We ran DFT-r2SCAN on Mn segregated to the coincidence interface between Mo(110) and Ru(0001) (minimum-energy site, one solute / 1.05 nm², 15:16 surface supercell match, θ = 24.7°, Ru strains 3% and 0.9%) (remark: an idealized interface, with no sites tried inside the Ru) and found that its closest Mn-Ru separation at the solute atom is 2.47 Å, its closest Mn-Mo separation at the solute atom is 2.64 Å, its Bader charge of the manganese solute is 0.32 e, its magnetic moment of the Mn solute (Hirshfeld) is 3.38 μ_B and its V_Vor(Mn solute) is 15.9 Å³.
We ran DFT-r2SCAN on cubic SrF₂ in Fm3̄m (fluorite phase, (001)[110] shear deformation with the remaining strain components free to relax) and found that its strain normal to the shear plane at 21% shear strain is 1.0 %.
When the rearranged defect that replaces one Al with Cl in monoclinic AuAl in P2₁/m (cell_angle_beta 92) is calculated with PBEsol + defect scattering theory (remark: not checked against measurements; less reliable, as a host atom has left its site; another form has nearly the same energy), the isotropic average of the dilute-limit defect resistivity per at.% is 29.9 μΩ cm per at.%.
We ran one-shot HSE06 on r2SCAN+rVV10 orbitals and geometries on a free-standing Hf₀.₅Zr₀.₅O₂ slab (parent phase: tetragonal P42/nmc, orientation: (101), cation layers: 5) (indices in the a, b, c = 3.6, 3.6, 5.2 Å setting, Hf/Zr alternating plane by plane, after adsorption of 3 NH₃ per side per 45 Å² cell) (remark: not checked against measurements; the bare film is only metastable; it may have no barrier to the lower form; only metastable) and found that its [E(slab + n NH₃) − E(bare slab) − n E(NH₃)]/n is -0.757 eV.